Simulation summary

TiV$_{5}$S$_{6}$ (#162) by r²SCAN -> cell volume per atom 13.5 Å³/atom